{"compound": "C(CHCH3)CCHCHCH ring adsorbed on Ru(10-15)", "method": "rev-vdW-DF2", "shortest C–Ru bond length between adsorbate and surface [Å]": 2.01, "r_max(C–C), adsorbate-internal bonds [Å]": 1.51}